Computed values

Compound	Space group	Case	Functional	Remark	Result
reaction Al(C2H5)(acac)* → Al(acac)* + C2H5* on Al/Rh-terminated RhAl(110)	-	acac: acetylacetonate	optB88-vdW//rev-vdW-DF2	this method puts whole depositions too far uphill	ΔE<sub>rxn</sub> (species adsorbed separately) 0.30 eV
[Rh(OH)<sub>2</sub>(H<sub>2</sub>O)<sub>4</sub>]⁺ cation in water	-	singlet state, octahedral geometry	ωB97M-V/SMD//B3LYP-D4 with 12 explicit outer waters	-	average total IAO charge on the outer-sphere water molecules 0.26 e
reaction SiH2Cl2* → SiH2Cl* + Cl* on Si-terminated C54-TiSi2(111) precovered with 10.3 Cl per nm²	-	surface cell area 1.36 nm²	rev-vdW-DF2	this method missed its lab check on clean surfaces' barriers; the surface itself rearranges; the layer rearranges into a lower form than its reference; an adsorbed state may be short-lived; the layer has a lower arrangement that the search missed; counts from the reactant's rearranged layer; may include a further rebuilding of the surface; only an estimate, as no saddle converged	forward barrier E<sub>a</sub>,fwd, referenced to the adsorbed reactant 3.02 eV; reverse reaction barrier with respect to separately adsorbed products 2.86 eV
the gas-phase dissociation GeCl3(OSiH3) → GeCl3 + SiH3O	-	-	r²SCAN-D4//ωB97X-D3(BJ)	not checked against measurements	bond dissociation energy at 0 K 4.05 eV
bixbyite In<sub>2</sub>O<sub>3</sub>	Ia-3	Pd atom occupying an In lattice site, indium site of S<sub>6</sub> point symmetry, charge q = +1, scattering from mobile carriers omitted, [defect] = 1 × 10²⁶ m⁻³	HSE06 (partly with r²SCAN force constants) + T-matrix and Boltzmann transport	the same calculation in r2SCAN missed its lab check on dopants that give free carriers; the defect's scattering is probably a little low	phonon thermal conductivity at 300 K with defect-induced force-constant changes but no mass difference 12.2 W m⁻¹ K⁻¹
Si<sub>22</sub>C<sub>22</sub>O<sub>33</sub>H<sub>66</sub> model of organosilicate glass (SiCOH) with a methyl-to-silicon ratio of 1	-	reaction Si-CH3 + H2O → Si-OH + CH4 of one molecule with one Si-CH3 bond, scissile bond of 1.84 Å chosen to give a low-energy transition structure, attacked Si center bearing 3 O and 1 C, departing C bearing 3 H and 1 Si, angled 111°, 111° and 112° from that bond	r²SCAN+rVV10	this method missed its lab check on reaction energies; the glass is a bond-switching model	G(products) − G(reactants) at 25 °C with the by-product in the gas phase and each gas at 1 bar -1.22 eV; G(products) − G(reactants) at 400 °C with the by-product in the gas phase and each gas at 1 bar -1.15 eV; G(products) − G(reactants) at 900 °C with the by-product in the gas phase and each gas at 1 bar -1.04 eV
α-quartz SiO2(10-10) with 7.6 vicinal silanols per nm²	-	recoil ejection of OH from the surface, whole OH group kicked along the outward surface normal, 1 O–Si bond to the surface, group's O atom 0.01 Å below the topmost atom, 1.31 nm² cell, 0 K	r²SCAN molecular dynamics	not checked against measurements; the threshold for a recoil of one of its atoms alone could be quite different	recoil energy threshold 7.48 eV; ratio of the recoil energy threshold to the removal energy with atoms held fixed 1.17
4H-SiC	-	Hf atom occupying a C lattice site, substitutional 2b site bonded to 4 Si, mean bond length at the site 1.88 Å, chemical-potential limit that minimises the formation energy, μ_Hf − μ_Hf(elemental) = -1.65 eV, μ_C − μ_C(elemental) = -0.52 eV	r²SCAN with HSE06 band edges	not converged with the cell's size; an unsure finite-size correction; not checked against measurements	formation energy at the VBM for charge state +3 6.32 eV
Ge dangling bond with mixed back-bonding (two O, one Ge) near GeO<sub>2</sub>-covered Ge(001), model 2	-	1.1 Å into the amorphous GeO2 from interface 1, total charge 0, reaction: Ge• + H2 → Ge-H + H	LC-ωPBE	one path at one site in one model; not checked against measurements	E<sub>TS</sub> − E<sub>IS</sub> 1.08 eV
H_i in a-In-Ga-Zn-O (In:Ga:Zn = 1:1:2)	-	Q = +1, μ<sub>3</sub>-hydroxo, r(M–O) = 1.93, 2.06, 2.31 Å for M = Ga, Zn, In, shortest r(H···O′) = 2.07 Å	r2SCAN meta-GGA	a learned potential made the glass; this method's wavenumbers just missed their lab check	harmonic vibrational frequency of the O-H stretch 3439 cm^-1; O–H bond distance 0.982 angstrom; Bader charge of H 0.61 e
InGaZnO<sub>4</sub> in the amorphous state	-	O atom (bonded to 1 In, 1 Ga and 1 Zn; 2.55 Å from the defect) at interstitial H (charge -1; as H on metal; nearest metals Ga at 1.5 Å, Zn at 2.3 Å, Ga at 2.5 Å, Ga at 2.9 Å and Zn at 3.0 Å)	r2SCAN meta-GGA	not checked against measurements; a learned potential made the glass; the structure isn't a minimum in HSE06; usually not the lowest form at this charge; without the cell's charged background, about 0.2 eV higher per unit of positive charge; with the core hole its sign may differ	initial-state O 1s binding energy relative to the average for oxygen in the defect-free film 0.23 eV; ΔE<sub>B</sub>(O 1s, initial state) with respect to the same site in the defect-free cell 0.17 eV
helium–yttrium neutral-atom pair in isolation	-	lowest-energy electronic solution found, vs. two non-interacting atoms	scalar-relativistic MP2	not checked against measurements	interaction energy at a separation of 2.2 Å 0.502 eV; interaction energy at a separation of 2.4 Å 0.381 eV; interaction energy at a separation of 2.6 Å 0.292 eV; interaction energy at a separation of 2.8 Å 0.219 eV; interaction energy at a separation of 3 Å 0.162 eV; interaction energy at a separation of 3.25 Å 0.110 eV
the reaction SiF3N(CH3)2* → N(CH3)2* + SiF3* on Si-terminated tetragonal WSi2(112)	-	-	harmonic transition-state theory on rev-vdW-DF2	this method missed its lab check on barriers	log10 k<sub>fwd</sub> (s⁻¹) at 200 °C 5.4; log10 k<sub>fwd</sub> (s⁻¹) at 300 °C 6.5; log10 k<sub>fwd</sub> (s⁻¹) at 400 °C 7.4; base-10 logarithm of the per-site reverse rate constant in s⁻¹ at 300 °C and unit coverages -1.1; log10 of the reactive uptake coefficient per gas-surface collision at T = 300 °C -4.7
a bilayer of α-In2Se3-type Ga2Se3 (fourfold side down) on α-In2Se3-type Ga2Se3 (fourfold side up) sliding from AcBbA BaAcB to AcBbA CbBaC stacking	-	sites lettered from the bottom, anions in capitals	DFT-LDA	not checked against measurements; a change to the β form may be easier than sliding	sliding barrier (out of AcBbA CbBaC stacking) 18.15 meV per unit cell; sliding barrier per area (out of AcBbA CbBaC stacking) 1.501 meV/Å²; sliding barrier (out of AcBbA BaAcB stacking) 13.55 meV per unit cell
amorphous In-Ga-Zn oxide (In:Ga:Zn = 3:2:1)	-	O atom (neighbours Ga at 1.85 Å (which has 3 O), In at 2.10 Å (5 O), In at 2.14 Å (5 O); 2.1 Å from the defect) at an O vacancy (charge +1; the missing O was bonded to 3 In and 1 Ga; nearest metals Ga at 1.5 Å, In at 1.9 Å, In at 2.3 Å, In at 2.9 Å and Ga at 3.7 Å)	r2SCAN meta-GGA	not checked against measurements; a learned potential made the glass; this form is never the stable one in HSE06	A<sub>iso</sub>(¹⁷O) -51.2 MHz; oxygen-17 principal hyperfine parameter A of smallest magnitude -40.6 MHz; ¹⁷O hyperfine tensor eigenvalue of second-largest magnitude -41.0 MHz; principal ¹⁷O HFCC (largest in magnitude) -72.1 MHz
amorphous oxide with a metal composition of In:Ga:Zn = 3:1:1	-	O atom (bonded to 4 In; 2.91 Å from the defect) at an O vacancy holding one H (charge +1; as H on metal; the missing O was bonded to 3 In; nearest metals In at 2.1 Å, In at 2.1 Å, In at 2.1 Å, Ga at 3.5 Å and In at 3.8 Å)	r2SCAN meta-GGA	such values missed their lab check; a learned potential made the glass	¹⁷O quadrupolar coupling constant C_Q -1.46 MHz; EFG asymmetry parameter η 0.57